DFT results

HSE06@PBE gives TaNbO5 (Pm) a theoretical minimum direct band gap of 4.283 eV.
rev-vdW-DF2 gives Hf5S3Se6Te (P3m1) a theoretical energy band gap of 0.00 eV.